{"formula": "perovskite CaPbO3(100) surface", "case": "film thickness 5.9 Å", "xc": "HSE06", "E_vac − E_CBM [eV]": 4.30}
{"formula": "YInSe3(010) surface", "sg": "P21/m", "case": "film thickness 8.3 Å", "xc": "r²SCAN", "E_vac − E_CBM [eV]": 4.20}
{"formula": "Ga2Al3P5(11-20) surface", "sg": "R3m", "case": "film thickness 3.9 Å", "xc": "GGA-PBEsol", "E_vac − E_CBM [eV]": 3.86}
{"formula": "Hf4ZrSe10", "sg": "C2/m", "case": "2D form, 2L", "xc": "rVV10", "E_vac − E_CBM [eV]": 5.15}
{"formula": "BaBiS2F(100) surface", "sg": "P4/nmm", "case": "film thickness 4.2 Å", "xc": "HSE06", "E_vac − E_CBM [eV]": 4.11}
{"formula": "Pt2SSe3", "sg": "Pm", "case": "2D form, 2L", "xc": "HSE06+D3", "remark": "doubtful", "E_vac − E_CBM [eV]": 4.75}
{"formula": "CdSnGe2O6", "sg": "C2/c", "case": "(010) surface, 10.0 Å film", "xc": "HSE06", "E_vac − E_CBM [eV]": 3.54}
{"formula": "Mo2SSe2Te", "case": "sheet", "xc": "HSE06", "remark": "doubtful", "E_vac − E_CBM [eV]": 3.48}
{"formula": "CsMgTlCl6(11-20) surface", "sg": "P312", "case": "film thickness 13.3 Å", "xc": "LDA", "E_vac − E_CBM [eV]": 5.35}
{"formula": "RbNa2TaSe4(100) surface", "sg": "I-42m", "case": "film thickness 11.3 Å", "xc": "r²SCAN+D3(BJ)", "E_vac − E_CBM [eV]": 3.75}
{"formula": "AgInS2", "sg": "Pmn21", "case": "(100) surface, 10.3 Å film", "xc": "r²SCAN", "E_vac − E_CBM [eV]": 4.61}
{"formula": "In2AlP3", "sg": "Cm", "case": "(010) surface, 6.1 Å film", "xc": "HSE06", "E_vac − E_CBM [eV]": 4.65}